DFT results

compound  symmetry  functional  rigidity modulus [GPa]  Young's modulus E [GPa]
Ti$_4$NiAg  P4/mmm  r²SCAN+rVV10  57  150
LaPdIn4  Cmcm  r²SCAN+rVV10  34  89
LiPd$_6$Ge  Fm$\bar{3}$m  r2SCAN meta-GGA  38  106
Nb5Ga2Sn  Fmmm  r2SCAN meta-GGA  81  209
Zr2Pd3Cu  P4mm  r2SCAN meta-GGA  59  158
Ti$_3$Mn$_2$Rh  P$\bar{3}$m1  r2SCAN meta-GGA  78  202
CeNiB$_4$  I4/mmm  r2SCAN meta-GGA  156  370
brannerite cadmium metavanadate  -  r2SCAN meta-GGA  45  114
Sc2Mg  Cmcm  r2SCAN meta-GGA  26  67
Sr15CuGe16O48  I4mm  r2SCAN meta-GGA  125  305
PtSiSb  Pbca  r2SCAN meta-GGA  86  212
Bi$_6$TeO$_{12}$  R$\bar{3}$  r²SCAN+rVV10  25  68
PrCr$_2$Al$_{20}$  Fd$\bar{3}$m  r2SCAN meta-GGA  58  144
Al4SbP3  Amm2  r²SCAN+rVV10  45  113
Ca$_5$Sb$_2$Te$_2$  Cmce  r2SCAN meta-GGA  23  58
AgAlO2  P63/mmc  r²SCAN+rVV10  63  170